Simulation summary

formula, case, theory, nearest-neighbor Ni-Mo distance (shortest) [Å], Bader charge of the Ni solute [e], "increase in normal expansion over the pure, solute-free grain boundary [Å]"
Ni at the Σ3 (111)[1-10] STGB of Mo (bcc), "substitutional at Mo site, 1.45 solute atoms/nm²", r2SCAN, 2.40, -0.77, -0.12